* gaseous CF3CHO⁻, doublet, anion of: trifluoroacetaldehyde: ωB97X-D3(BJ) maximum Hirshfeld spin population on a single F atom 0.04, Hirshfeld atomic spin population of the C with no bonded H neighbors 0.11, Hirshfeld group spin population ρ_spin(CH) 0.44, Hirshfeld spin population on the O atom 0.37
* gaseous MoF3(NH2), name: amidotrifluoromolybdenum: ωB97X-D3(BJ) maximum Hirshfeld spin population on a single F atom 0.13, amido ligand spin population (Hirshfeld) 0.09